DFT results

## CuGaF5 (Immm)
r2SCAN shifted to the HSE06 gap results
refractive index n (λ → ∞): 1.46
ε∞: 2.12
n at 589 nm: 1.47
Δn (long-wavelength limit): 0.039
birefringence at a wavelength of 589 nm: 0.042
V-number: 73

## CsYZn2Cl8 (R-3)
r2SCAN+rVV10 shifted to the HSE06 gap results
refractive index n (λ → ∞): 1.75
ε∞: 3.05
n at 589 nm: 1.77
Δn (long-wavelength limit): 0.011
birefringence at a wavelength of 589 nm: 0.012
V-number: 41

## Ca3Mo2Si4O14 (C2/c)
r2SCAN+U shifted to the HSE06 gap results
refractive index n (λ → ∞): 1.84
ε∞: 3.39
n at 589 nm: 1.88
Δn (long-wavelength limit): 0.068
birefringence at a wavelength of 589 nm: 0.082
V-number: 33

## Ba3ScAs3 (P21/c)
r2SCAN+rVV10 shifted to the HSE06 gap results
refractive index n (λ → ∞): 2.73
ε∞: 7.47
n at 589 nm: 3.51
Δn (long-wavelength limit): 0.101
birefringence at a wavelength of 589 nm: 0.466
photon energy at which the direct absorption coefficient reaches 1 μm⁻¹: 1.97 eV